Simulation summary

DFT (PBEsol) predicts that In6AlGa3P10 in Pm has a computed electronic band gap of 0.68 eV.